DFT results

[r2SCAN meta-GGA] monoclinic Al6 Co1 Cu3 Ni2 (space group Pm, #6): lattice constant a = 6.492 Å, lattice constant b = 2.901 Å, lattice constant c = 8.198 Å, density = 5.986 g/cm³, mean distance to the nearest neighbour = 2.484 Å, β of the conventional cell = 108.2 °
[r2SCAN meta-GGA] B2 InLa, same cell size and shape as MgLa: elastic constant C44 = 37.96 GPa, Poisson's ratio (Hill average) = 0.307, longitudinal speed of sound in a polycrystal = 3.401 km/s, transverse speed of sound in a polycrystal = 1.793 km/s, elastic Debye temperature = 189.0 K
[HSE06 hybrid DFT] tetragonal Ag1 Ti1 Zn6 (space group P4/mmm, #123) (remark: doubtful: it includes the strain energy of another functional's geometry): formation energy = -0.09 eV per atom
[M06-2X] orthorhombic Cs2 S2 Se1 (space group Cmc21, #36): calculated smallest direct gap = 4.441 eV
[SevenNet-0 (machine-learned potential)] hexagonal Ru1 Sc6 Se2 (space group P-62m, #189): shear modulus (Hill average) = 23.46 GPa, Young's modulus (Hill average) = 64.20 GPa, elastic constant C11 = 106.1 GPa, elastic constant C12 = 67.80 GPa, elastic constant C13 = 62.71 GPa, elastic constant C33 = 136.7 GPa
[PET-OMAD-S (machine-learned potential)] orthorhombic Ba3 Cd1 Ge3 Sr3 Zn2 (space group Imm2, #44) (remark: without LO-TO splitting): highest zone-center phonon frequency = 122 cm⁻¹
[MS0] trigonal Ge1 Si10 Sn1 (space group P3m1, #156): hole mass (harmonic mean over directions) = 0.275 m_e
[r2SCAN-L] orthorhombic W1 Zr3 (space group Immm, #71): density of states within about 0.2 eV of the Fermi level = 1.042 states/eV per atom, mean Fermi velocity = 3.677 10⁵ m/s
[DFT (PBEsol)] hexagonal Co1 Mn2 Ni1 (space group P-6m2, #187) (remark: doubtful: two programs disagree under PBEsol): formation energy = 0.00 eV per atom
[r2SCAN-L] cubic Ca1 La2 O4 (space group Fd-3m, #227): hole mass (harmonic mean over directions) = 2.341 m_e
[DFT (PBEsol)] orthorhombic Rb2 Sb2 Sn1 (space group Ibam, #72) (remark: doubtful): mean electronic relative permittivity = 8.327, long-wavelength refractive index (mean over directions) = 2.886
[DFT (PBEsol)] monoclinic Gd2 Mn2 O7 (space group C2/m, #12), -1.2% [100] uniaxial strain: volume = 14.4 Å³ per atom
[DFT (PBEsol)] monoclinic Mn1 Na2 O4 Sn1 (space group P2/m, #10), ferromagnetic configuration: formation energy = -1.65 eV per atom
[vdW-DF-C09] trigonal Al2 Ir3 Mn1 (space group P-3m1, #164), at 5 GPa: density of states within about 0.2 eV of the Fermi level = 0.349 states/eV per atom, spin polarisation near the Fermi level = 90.72 %, largest spin moment on one atom = 3.410 μB
[r2SCAN+D3(BJ)] trigonal Ba1 Cu1 O6 Te1 (space group P-31m, #162) (remark: doubtful: it includes the strain energy of another functional's geometry): energy relative to the P312 order = 259.9 meV/atom
[r2SCAN+D3(BJ)] trigonal S10 Sn4 V1 (space group P-3m1, #164), same cell size and shape as VSn4Se10: net magnetic moment = 0.07 μB per atom